Simulation summary

Fe2Pt3Ni (space group P4/mmm, no. 123); PBEsol+DMFT; largest long-lived d-shell local moment in the paramagnetic state: 2.670 Bohr magnetons; largest instantaneous d-shell magnetic moment: 2.875 Bohr magnetons
FeCo4(110) slab (space group I4/m, no. 87), d_slab = 13.2 Å; PBEsol+DMFT; largest long-lived d-shell local moment in the paramagnetic state: 2.131 Bohr magnetons; largest instantaneous d-shell magnetic moment: 2.509 Bohr magnetons
HfFe4Al (space group F-43m, no. 216), Zr replacing Hf (Zr_Hf), site fraction 1/4; PBEsol+DMFT; largest long-lived d-shell local moment in the paramagnetic state: 1.101 Bohr magnetons; largest instantaneous d-shell magnetic moment: 2.053 Bohr magnetons
Mn4GaAl, (100)-oriented slab, thickness ≈ 8 Å, indexed as {110} in the underlying tetragonal cell; PBEsol+DMFT; largest long-lived d-shell local moment in the paramagnetic state: 0.827 Bohr magnetons; largest instantaneous d-shell magnetic moment: 2.248 Bohr magnetons; quasiparticle mass enhancement: 1.802
MnFeCo2 (space group P4/mmm, no. 123), Ni replacing Fe (Ni_Fe), 25% Ni-doped; PBEsol+DMFT; largest long-lived d-shell local moment in the paramagnetic state: 3.336 Bohr magnetons; largest instantaneous d-shell magnetic moment: 3.545 Bohr magnetons
ScFeAl2 (space group P4/mmm, no. 123), neutral Al-site vacancy (V_Al), supercell of 32 atoms; PBEsol+DMFT; largest long-lived d-shell local moment in the paramagnetic state: 0.810 Bohr magnetons; largest instantaneous d-shell magnetic moment: 1.847 Bohr magnetons
MgLa2VO6 (space group R-3), (11-20) surface, 5.5 Å film; PBEsol+DMFT; largest long-lived d-shell local moment in the paramagnetic state: 0.996 Bohr magnetons; largest instantaneous d-shell magnetic moment: 1.572 Bohr magnetons
Fe5B2Ga (space group I4/mcm, no. 140); PBEsol+DMFT; largest long-lived d-shell local moment in the paramagnetic state: 1.339 Bohr magnetons; largest instantaneous d-shell magnetic moment: 2.117 Bohr magnetons; quasiparticle mass enhancement: 3.091
NiAl2O4 (space group I41/amd, no. 141), Sc replacing Ni (Sc_Ni), site fraction 1/4; PBEsol+DMFT; largest long-lived d-shell local moment in the paramagnetic state: 1.947 Bohr magnetons; largest instantaneous d-shell magnetic moment: 1.965 Bohr magnetons
Ba4Cu3O6Se (space group Im-3m, no. 229); PBEsol+DMFT; largest long-lived d-shell local moment in the paramagnetic state: 0.115 Bohr magnetons; largest instantaneous d-shell magnetic moment: 0.727 Bohr magnetons
CrPd14Te (space group P4/mmm, no. 123), neutral Te antisite on the Pd site (Te_Pd) (site 3 of 5), supercell of 32 atoms; PBEsol+DMFT; largest long-lived d-shell local moment in the paramagnetic state: 4.397 Bohr magnetons; largest instantaneous d-shell magnetic moment: 4.475 Bohr magnetons
GaS (space group R-3m, no. 166), Cr replacing S (Cr_S), 25% Cr-doped; PBEsol+DMFT; largest long-lived d-shell local moment in the paramagnetic state: 1.364 Bohr magnetons; largest instantaneous d-shell magnetic moment: 2.447 Bohr magnetons
MnPt8 (space group I4/mmm, no. 139); PBEsol+DMFT; largest long-lived d-shell local moment in the paramagnetic state: 3.956 Bohr magnetons; largest instantaneous d-shell magnetic moment: 4.061 Bohr magnetons
D019 WCo3 (space group P63/mmc); PBEsol+DMFT; largest long-lived d-shell local moment in the paramagnetic state: 0.227 Bohr magnetons; largest instantaneous d-shell magnetic moment: 1.462 Bohr magnetons; quasiparticle mass enhancement: 1.530
CsCl-type CoSi (space group Pm-3m); PBEsol+DMFT; largest long-lived d-shell local moment in the paramagnetic state: 0.257 Bohr magnetons; largest instantaneous d-shell magnetic moment: 1.311 Bohr magnetons
MnFe2Ni2 (space group R-3m, no. 166); PBEsol+DMFT; largest long-lived d-shell local moment in the paramagnetic state: 3.328 Bohr magnetons; largest instantaneous d-shell magnetic moment: 3.546 Bohr magnetons
VGeO4 (space group I41md, no. 109); PBEsol+DMFT; largest long-lived d-shell local moment in the paramagnetic state: 1.008 Bohr magnetons; largest instantaneous d-shell magnetic moment: 1.546 Bohr magnetons
L12 Fe3Ga; PBEsol+DMFT; largest long-lived d-shell local moment in the paramagnetic state: 1.764 Bohr magnetons; largest instantaneous d-shell magnetic moment: 2.320 Bohr magnetons
CrAlF6 (space group R-3, no. 148); PBEsol+DMFT; largest long-lived d-shell local moment in the paramagnetic state: 2.943 Bohr magnetons; largest instantaneous d-shell magnetic moment: 3.023 Bohr magnetons
Rh4P4Se3S (space group R3, no. 146); PBEsol+DMFT; largest long-lived d-shell local moment in the paramagnetic state: 0.000 Bohr magnetons; largest instantaneous d-shell magnetic moment: 1.176 Bohr magnetons
TiIrGa5 (space group P4/mmm, no. 123), Si replacing Ga (Si_Ga) (11-fold site), 20% Si-doped; PBEsol+DMFT; largest long-lived d-shell local moment in the paramagnetic state: 0.219 Bohr magnetons; largest instantaneous d-shell magnetic moment: 1.654 Bohr magnetons
NbRh2Al3 (space group P4/mmm, no. 123); PBEsol+DMFT; largest long-lived d-shell local moment in the paramagnetic state: 0.093 Bohr magnetons; largest instantaneous d-shell magnetic moment: 1.710 Bohr magnetons; quasiparticle mass enhancement: 1.089
RhCoZnSn (space group F-43m, no. 216), Mn replacing Co (Mn_Co), 12.5% Mn-doped; PBEsol+DMFT; largest long-lived d-shell local moment in the paramagnetic state: 2.797 Bohr magnetons; largest instantaneous d-shell magnetic moment: 3.103 Bohr magnetons
K2MnI5 (space group I4mm, no. 107); PBEsol+DMFT; largest long-lived d-shell local moment in the paramagnetic state: 4.383 Bohr magnetons; largest instantaneous d-shell magnetic moment: 4.458 Bohr magnetons